## monoclinic SrBaNa₂B₂O₆ [No. 8], +2% biaxial strain parallel to (100), zero out-of-plane strain
HSE06+BSE results
binding energy of the lowest zero-momentum exciton: 0.782 eV
n at 589 nm including e–h interaction: 1.800

## rhombohedral YMg₂PO₆ [No. 146]
HSE06+BSE results
binding energy of the lowest zero-momentum exciton: 1.210 eV
optical gap (lowest bright exciton): 6.122 eV
n at 589 nm including e–h interaction: 1.856